A neutral missing O atom (next to 2 Zr) in tetragonal hafnium zirconium oxide HfZr3O8 (space group I-42m) (24-atom supercell, referenced to the pure elements) was studied in DFT (PBE), where its energy of formation equals 5.8 eV.
Within PET-OMat-S (machine-learned potential), a neutral Ba vacancy in BaTe2 (space group I4/mcm) (24-atom cell, Ba-rich) is found to have an energy of formation of 4.8 eV.
Within PET-OMAD-S (machine-learned potential), a neutral missing Zn atom (site 5 of 6) in trigonal S2Se3TeZn6 (space group P3m1) (36-atom supercell, referenced to the pure elements) is found to have an energy of formation of 1.5 eV.
Within r2SCAN meta-GGA, neutral B in an interstitial position in tetragonal barium ruthenium phosphide BaRu2P2 (space group I4/mmm) (25-atom supercell, referenced to the pure elements) (remark: doubtful: it includes the strain energy of another functional's geometry) is found to have an energy of formation of 1.6 eV.
Within DFT-LDA, a neutral missing Ga atom (site 4 of 4) in monoclinic Al4As5Ga4P3 (space group Pm) (32-atom supercell, referenced to the pure elements) (remark: doubtful: it includes the strain energy of another functional's geometry) is found to have an energy of formation of 3.9 eV.
Within SevenNet-0 (machine-learned potential), a neutral missing Zn atom in trigonal magnesium zinc oxide Mg2ZnO3 (space group P-3m1) (24-atom supercell, referenced to the pure elements) is found to have an energy of formation of 4.9 eV.
A neutral S vacancy (site 2 of 3) in a sheet of W4SeS7 (36-atom cell, from the pure elements) was studied in DFT (PBEsol), where its energy of formation equals 3.1 eV.
Within PET-OMAD-S (machine-learned potential), a neutral Mo vacancy in NbMoRu6 (space group P4/mmm) (under +2% of biaxial strain in the (001) plane, 32-atom cell, from the pure elements) is found to have an energy of formation of 4.0 eV.
Within DFT (PBEsol), a neutral missing Ni atom (site 3 of 3) in monoclinic platinum nickel silicide PtNi3Si4 (space group Pm) (32-atom supercell, referenced to the pure elements) (remark: doubtful: it includes the strain energy of another functional's geometry) is found to have an energy of formation of 1.9 eV.
Within SevenNet-l3i5+D3(BJ) (machine-learned potential), neutral In on the Ga site in hexagonal indium gallium sulfide InGaS2 (space group P-6m2) (32-atom supercell, referenced to the pure elements) is found to have an energy of formation of 0.1 eV.
A neutral Cd vacancy in MgCdF4 (space group Cmmm) (under +1.5% of biaxial strain in the (010) plane ({110} on the underlying tetragonal axes), 24-atom cell, from the pure elements) was studied in SevenNet-0 (machine-learned potential), where its energy of formation equals 7.5 eV.
Neutral Li in an interstitial position in monoclinic BiSb3SeTe5 (space group Cm) (30-atom supercell, referenced to the pure elements) was studied in PET-OMat-S+D3(BJ) (machine-learned potential), where its energy of formation equals -1.1 eV.
A neutral missing Si atom in tetragonal SeSi2Sr5 (space group P4/mmm) (32-atom supercell, referenced to the pure elements) was studied in AM05 (remark: doubtful: it includes the strain energy of another functional's geometry), where its energy of formation equals 1.0 eV.
Within revPBE+D3(BJ), neutral interstitial O in trigonal mercury oxide HgO (space group P3221) ((0001) biaxial strain ε = -0.75%, 24-atom cell, Hg-rich limit) (remark: doubtful: it includes the strain energy of another functional's geometry) is found to have an energy of formation of 2.0 eV.
Neutral interstitial Cd in trigonal cadmium zinc oxide CdZnO2 (space group P3m1) (36-atom supercell, referenced to the pure elements) was studied in DFT-LDA (remark: doubtful: it includes the strain energy of another functional's geometry), where its energy of formation equals 1.5 eV.
A neutral N vacancy (next to 4 Ga) in InGa4N5 (space group I-4) (30-atom cell, from the pure elements) was studied in r2SCAN meta-GGA, where its energy of formation equals 4.2 eV.
A neutral missing N atom (next to 1 Hf and 5 Zr) in tetragonal hafnium zirconium nitride HfZr2N3 (space group I4/mmm) (30-atom supercell, referenced to the pure elements) was studied in MACE-MPA-0 (machine-learned potential), where its energy of formation equals 3.0 eV.
Within revPBE+D3(BJ), neutral Li in an interstitial position in monoclinic GeO8Sn3 (space group P2/m) (24-atom supercell, referenced to the pure elements) is found to have an energy of formation of -1.6 eV.
Within r2SCAN meta-GGA, a neutral missing Al atom in AlBMo MAB phase (30-atom supercell, referenced to the pure elements) is found to have an energy of formation of 1.5 eV.
Within r2SCAN meta-GGA, a neutral Bi vacancy (site 2 of 4) in Bi2Se (space group P-3m1) (36-atom cell, Se-rich) is found to have an energy of formation of 1.1 eV.
A neutral missing O atom in cubic cadmium zirconium oxide Cd2ZrO4 (space group Fd-3m) (28-atom supercell, referenced to the pure elements) was studied in SCAN (remark: doubtful: it includes the strain energy of another functional's geometry), where its energy of formation equals 4.8 eV.
Within DFT (PBEsol), a neutral missing Ru atom in CsCl-type RuSi (supercell of 32 atoms, under silicon-rich conditions) is found to have an energy of formation of 0.8 eV.
A neutral missing Zn atom (site 1 of 2) in tetragonal As4GeSiZn2 (space group I-4) (40-atom supercell, referenced to the pure elements) was studied in r2SCAN+D3(BJ) (remark: doubtful), where its energy of formation equals 2.4 eV.
Neutral interstitial Sn in tetragonal Mg2N4SiSn (space group I-4) (32-atom supercell, referenced to the pure elements) was studied in DFT (PBEsol), where its energy of formation equals 7.8 eV.